a-InGaO (In:Ga = 1:2), O atom (neighbours Ga at 1.86 Å (which has 3 O), Ga at 1.88 Å (4 O), In at 2.25 Å (6 O); 2.88 Å from the defect) at an O vacancy (charge +1; the missing O was bonded to 1 In and 2 Ga; nearest metals Ga at 1.8 Å, Ga at 1.9 Å, In at 2.0 Å, Ga at 3.0 Å and Ga at 3.3 Å) | LAK on r2SCAN geometries (remark: a learned potential made the glass; this form is never the stable one in HSE06) | integrated s spin density within the atom's PAW sphere 0.007 electrons | p component of the local spin magnetization in the PAW sphere 0.051 electrons
InGaZnO$_{4}$ in a low-density amorphous state at 5.53 g/cm³, Ga atom (neighbours O at 1.81, 1.85, 1.85 and 1.93 Å; nearest metal Zn at 2.88 Å; 6.28 Å from the defect) at an O vacancy holding one H (charge 0; as H on metal; the missing O was bonded to 1 In, 1 Ga and 1 Zn; nearest metals Zn at 1.8 Å, In at 2.4 Å, Ga at 2.8 Å, In at 3.2 Å and Zn at 3.4 Å) | DFT-r2SCAN (remark: a learned potential made the glass; it may ionize in a larger cell; this form is never the stable one in HSE06) | integrated s spin density within the atom's PAW sphere 0.003 electrons | p component of the local spin magnetization in the PAW sphere 0.001 electrons | d-orbital spin population in the atom's PAW sphere 0.001 electrons
amorphous multicomponent oxide with In, Ga and Zn cations in a mole ratio of 5:1:6, Zn atom (neighbours O at 1.93, 1.94, 2.05 and 2.38 Å; nearest metal In at 3.01 Å; 1.83 Å from the defect) at an O vacancy (charge +1; the missing O was bonded to 1 In and 3 Zn; nearest metals Zn at 1.8 Å, In at 2.0 Å, Zn at 2.5 Å, Zn at 2.8 Å and Zn at 3.7 Å) | HSE06 on r2SCAN geometries (remark: a learned potential made the glass; it may ionize in a larger cell; this form is never the stable one in HSE06) | integrated s spin density within the atom's PAW sphere 0.022 electrons | p component of the local spin magnetization in the PAW sphere 0.028 electrons | d-orbital spin population in the atom's PAW sphere 0.010 electrons
amorphous multicomponent oxide with In, Ga and Zn cations in a mole ratio of 10:1:1, Ga atom (neighbours O at 1.80, 1.83 and 1.87 Å; nearest metal Zn at 3.13 Å; 1.9 Å from the defect) with the most spin in its sphere at an O vacancy (charge +1; the missing O was bonded to 3 In and 1 Ga; nearest metals Ga at 1.9 Å, In at 2.3 Å, In at 2.5 Å, In at 2.8 Å and In at 3.5 Å) | DFT-r2SCAN (remark: a learned potential made the glass; this form is never the stable one in HSE06) | integrated s spin density within the atom's PAW sphere 0.068 electrons | p component of the local spin magnetization in the PAW sphere 0.091 electrons | d-orbital spin population in the atom's PAW sphere 0.007 electrons
amorphous multicomponent oxide with In, Ga and Zn cations in a mole ratio of 1:2:1, O atom (neighbours Ga at 1.80 Å (which has 3 O), Zn at 1.93 Å (4 O), In at 2.18 Å (6 O); 4.39 Å from the defect) at an O vacancy holding one H (charge 0; as H on metal; the missing O was bonded to 1 In and 2 Ga; nearest metals Ga at 1.9 Å, In at 2.1 Å, Ga at 2.6 Å, Zn at 2.7 Å and In at 3.3 Å) | LAK on r2SCAN geometries (remark: a learned potential made the glass; this form is never the stable one in HSE06) | integrated s spin density within the atom's PAW sphere 0.003 electrons | p component of the local spin magnetization in the PAW sphere 0.043 electrons
a-InZnO (In:Zn = 1:1), In atom (neighbours O at 2.06, 2.08, 2.15, 2.31 and 2.35 Å; nearest metal Zn at 2.94 Å; 5.23 Å from the defect) at an O vacancy (charge +1; the missing O was bonded to 2 In and 3 Zn; nearest metals Zn at 1.9 Å, In at 2.2 Å, Zn at 2.4 Å, Zn at 2.6 Å and In at 2.6 Å) | DFT-r2SCAN (remark: a learned potential made the glass; it may ionize in a larger cell; this form is never the stable one in HSE06) | integrated s spin density within the atom's PAW sphere 0.003 electrons | p component of the local spin magnetization in the PAW sphere 0.001 electrons | d-orbital spin population in the atom's PAW sphere 0.000 electrons
amorphous Ga$_{2}$O$_{3}$, Ga atom (neighbours O at 1.77, 1.82, 1.85 and 1.88 Å; nearest metal Ga at 2.75 Å; 4.29 Å from the defect) at an O vacancy holding one H (charge 0; as H on metal; the missing O was bonded to 3 Ga; nearest metals Ga at 1.8 Å, Ga at 1.9 Å, Ga at 2.1 Å, Ga at 3.1 Å and Ga at 3.3 Å) | HSE06 on r2SCAN geometries (remark: a learned potential made the glass; this form is never the stable one in HSE06) | integrated s spin density within the atom's PAW sphere 0.003 electrons | p component of the local spin magnetization in the PAW sphere 0.000 electrons | d-orbital spin population in the atom's PAW sphere 0.002 electrons
amorphous multicomponent oxide with In, Ga and Zn cations in a mole ratio of 2:1:3, Zn atom (neighbours O at 1.93, 1.93, 1.98 and 2.01 Å; nearest metal Zn at 2.84 Å; 4.86 Å from the defect) at an O vacancy (charge +1; the missing O was bonded to 1 In and 2 Zn; nearest metals In at 1.4 Å, Zn at 2.5 Å, Zn at 2.8 Å, In at 3.0 Å and Zn at 3.2 Å) | HSE06 on r2SCAN geometries (remark: a learned potential made the glass; this form is never the stable one in HSE06) | integrated s spin density within the atom's PAW sphere 0.004 electrons | p component of the local spin magnetization in the PAW sphere 0.006 electrons | d-orbital spin population in the atom's PAW sphere 0.002 electrons
amorphous In$_{2}$O$_{3}$, In atom (neighbours O at 2.11, 2.12, 2.12, 2.14 and 2.33 Å; nearest metal In at 3.19 Å; 3.94 Å from the defect) at an O vacancy holding one H (charge 0; as H on metal; the missing O was bonded to 3 In; nearest metals In at 2.1 Å, In at 2.5 Å, In at 2.5 Å, In at 3.3 Å and In at 3.6 Å) | DFT-r2SCAN (remark: a learned potential made the glass; it may ionize in a larger cell; this form is never the stable one in HSE06) | integrated s spin density within the atom's PAW sphere 0.002 electrons | p component of the local spin magnetization in the PAW sphere 0.002 electrons | d-orbital spin population in the atom's PAW sphere 0.005 electrons
amorphous multicomponent oxide with In, Ga and Zn cations in a mole ratio of 2:3:1, In atom (neighbours O at 2.09, 2.11, 2.12, 2.22 and 2.29 Å; nearest metal Ga at 3.13 Å; 5.04 Å from the defect) at an O vacancy holding one H (charge 0; as H on metal; the missing O was bonded to 1 In and 2 Ga; nearest metals Ga at 1.9 Å, In at 1.9 Å, Ga at 2.1 Å, Ga at 3.1 Å and Ga at 3.6 Å) | DFT-r2SCAN (remark: a learned potential made the glass; this form is never the stable one in HSE06) | integrated s spin density within the atom's PAW sphere 0.002 electrons | p component of the local spin magnetization in the PAW sphere 0.001 electrons | d-orbital spin population in the atom's PAW sphere 0.001 electrons
a-GaZnO (Ga:Zn = 1:1), O atom (neighbours Ga at 1.85 Å (which has 4 O), Ga at 1.85 Å (3 O), Zn at 2.04 Å (4 O); 2.52 Å from the defect) at an O vacancy (charge +1; the missing O was bonded to 2 Ga and 2 Zn; nearest metals Ga at 1.7 Å, Zn at 2.0 Å, Ga at 2.5 Å, Zn at 2.7 Å and Zn at 2.9 Å) | LAK on r2SCAN geometries (remark: a learned potential made the glass; this form is never the stable one in HSE06) | integrated s spin density within the atom's PAW sphere 0.009 electrons | p component of the local spin magnetization in the PAW sphere 0.062 electrons
amorphous multicomponent oxide with In, Ga and Zn cations in a mole ratio of 2:1:2, O atom (neighbours Ga at 1.86 Å (which has 4 O), Zn at 2.04 Å (4 O), In at 2.21 Å (5 O), In at 2.61 Å (4 O); 4.44 Å from the defect) at an O vacancy holding one H (charge 0; as H on metal; the missing O was bonded to 1 In, 1 Ga and 1 Zn; nearest metals Ga at 1.8 Å, Zn at 1.9 Å, In at 2.7 Å, Zn at 3.0 Å and Zn at 3.3 Å) | DFT-r2SCAN (remark: a learned potential made the glass; it may ionize in a larger cell; this form is never the stable one in HSE06) | integrated s spin density within the atom's PAW sphere 0.012 electrons | p component of the local spin magnetization in the PAW sphere 0.036 electrons
amorphous multicomponent oxide with In, Ga and Zn cations in a mole ratio of 2:1:1, O atom (neighbours In at 2.11 Å (which has 4 O), In at 2.16 Å (5 O), In at 2.25 Å (6 O), In at 2.33 Å (6 O); 2.88 Å from the defect) at interstitial H (charge 0; as H on metal; nearest metals In at 1.9 Å, Ga at 2.5 Å, In at 3.0 Å, Zn at 3.2 Å and In at 3.3 Å) | HSE06 on r2SCAN geometries (remark: a learned potential made the glass; the structure isn't a minimum in HSE06; this form is never the stable one in HSE06) | integrated s spin density within the atom's PAW sphere 0.002 electrons | p component of the local spin magnetization in the PAW sphere 0.086 electrons
a-GaZnO (Ga:Zn = 2:1), H atom (neighbours Ga at 1.56 Å (which has 3 O), Zn at 1.95 Å (4 O); nearest O at 2.40 and 2.62 Å) at an O vacancy holding one H (charge 0; as H on metal; the missing O was bonded to 2 Ga and 1 Zn; nearest metals Zn at 1.6 Å, Ga at 1.9 Å, Ga at 2.2 Å, Zn at 3.3 Å and Zn at 3.6 Å) | HSE06 on r2SCAN geometries (remark: a learned potential made the glass; this form is never the stable one in HSE06) | integrated s spin density within the atom's PAW sphere 0.001 electrons
a-InZnO (In:Zn = 1:5), In atom (neighbours O at 2.07, 2.08, 2.10 and 2.26 Å; nearest metal Zn at 2.98 Å; 2.16 Å from the defect) at an O vacancy (charge +1; the missing O was bonded to 3 In; nearest metals In at 1.9 Å, In at 2.2 Å, In at 2.9 Å, Zn at 3.1 Å and Zn at 3.2 Å) | DFT-r2SCAN (remark: a learned potential made the glass; it may ionize in a larger cell; this form is never the stable one in HSE06) | integrated s spin density within the atom's PAW sphere 0.033 electrons | p component of the local spin magnetization in the PAW sphere 0.037 electrons | d-orbital spin population in the atom's PAW sphere 0.012 electrons
a-GaZnO (Ga:Zn = 1:2), Zn atom (neighbours O at 1.94, 1.99, 2.02 and 2.07 Å; nearest metal Ga at 3.00 Å; 3.81 Å from the defect) at interstitial H (charge 0; as H on metal; nearest metals Zn at 1.7 Å, Zn at 1.9 Å, Ga at 2.9 Å, Zn at 3.6 Å and Ga at 3.7 Å) | DFT-r2SCAN (remark: a learned potential made the glass; the structure isn't a minimum in HSE06; this form is never the stable one in HSE06) | integrated s spin density within the atom's PAW sphere -0.001 electrons | p component of the local spin magnetization in the PAW sphere 0.000 electrons | d-orbital spin population in the atom's PAW sphere 0.004 electrons
a-GaZnO (Ga:Zn = 5:1), O atom (neighbours Ga at 1.84 Å (which has 4 O), Ga at 1.89 Å (3 O), Ga at 1.91 Å (5 O); 3.19 Å from the defect) at an O vacancy (charge +1; the missing O was bonded to 1 Ga and 2 Zn; nearest metals Ga at 1.9 Å, Zn at 2.3 Å, Zn at 2.5 Å, Ga at 3.3 Å and Ga at 3.5 Å) | DFT-r2SCAN (remark: a learned potential made the glass; this form is never the stable one in HSE06) | integrated s spin density within the atom's PAW sphere 0.007 electrons | p component of the local spin magnetization in the PAW sphere 0.043 electrons
amorphous multicomponent oxide with In, Ga and Zn cations in a mole ratio of 1:3:6, O atom (neighbours Ga at 1.87 Å (which has 3 O), Zn at 1.99 Å (4 O), Zn at 2.07 Å (4 O), In at 2.50 Å (6 O); 1.61 Å from the defect) at an O vacancy (charge +1; the missing O was bonded to 2 Ga and 1 Zn; nearest metals Ga at 1.1 Å, Ga at 2.1 Å, Zn at 2.4 Å, Zn at 3.1 Å and Zn at 3.6 Å) | DFT-r2SCAN (remark: a learned potential made the glass; this form is never the stable one in HSE06) | integrated s spin density within the atom's PAW sphere 0.004 electrons | p component of the local spin magnetization in the PAW sphere 0.082 electrons
amorphous multicomponent oxide with In, Ga and Zn cations in a mole ratio of 3:2:1, O atom (neighbours Ga at 1.83 Å (which has 4 O), In at 2.12 Å (4 O), In at 2.18 Å (6 O); 4.22 Å from the defect) at an O vacancy holding one H (charge 0; as H on metal; the missing O was bonded to 1 In, 1 Ga and 1 Zn; nearest metals Zn at 1.9 Å, Ga at 1.9 Å, In at 2.2 Å, Ga at 3.3 Å and Ga at 3.8 Å) | LAK on r2SCAN geometries (remark: a learned potential made the glass; this form is never the stable one in HSE06) | integrated s spin density within the atom's PAW sphere 0.009 electrons | p component of the local spin magnetization in the PAW sphere 0.078 electrons
a-InZnO (In:Zn = 2:1), In atom (neighbours O at 2.08, 2.13, 2.13, 2.18, 2.25 and 2.49 Å; nearest metal Zn at 3.09 Å; 5.25 Å from the defect) at an O vacancy (charge +1; the missing O was bonded to 1 In and 2 Zn; nearest metals Zn at 1.8 Å, In at 2.1 Å, Zn at 2.5 Å, In at 3.5 Å and In at 3.5 Å) | DFT-r2SCAN (remark: a learned potential made the glass; this form is never the stable one in HSE06) | integrated s spin density within the atom's PAW sphere 0.001 electrons | p component of the local spin magnetization in the PAW sphere 0.001 electrons | d-orbital spin population in the atom's PAW sphere 0.000 electrons
a-InZnO (In:Zn = 5:1), O atom (neighbours In at 2.08 Å (which has 4 O), In at 2.12 Å (6 O), Zn at 2.24 Å (5 O), In at 2.25 Å (6 O); 2.97 Å from the defect) at an O vacancy (charge +1; the missing O was bonded to 3 In; nearest metals In at 1.8 Å, In at 2.0 Å, In at 2.2 Å, In at 3.6 Å and In at 3.6 Å) | HSE06 on r2SCAN geometries (remark: a learned potential made the glass; this form is never the stable one in HSE06) | integrated s spin density within the atom's PAW sphere 0.003 electrons | p component of the local spin magnetization in the PAW sphere 0.055 electrons
amorphous multicomponent oxide with In, Ga and Zn cations in a mole ratio of 1:4:1, O atom (neighbours Ga at 1.82 Å (which has 4 O), Ga at 1.85 Å (4 O), Zn at 1.90 Å (3 O); 2.76 Å from the defect) at an O vacancy holding two H (charge +1; as H2; the missing O was bonded to 1 In and 2 Ga; nearest metals Ga at 2.1 Å, In at 2.5 Å, Ga at 2.6 Å, Ga at 2.9 Å and Ga at 3.4 Å) | LAK on r2SCAN geometries (remark: a learned potential made the glass; this form is never the stable one in HSE06) | integrated s spin density within the atom's PAW sphere 0.003 electrons | p component of the local spin magnetization in the PAW sphere 0.046 electrons